Computed values

PBEsol predicts that BaSrSb2H2 in P1 has an avg. distance from Sr to its 2 NNs of 2.655 Å.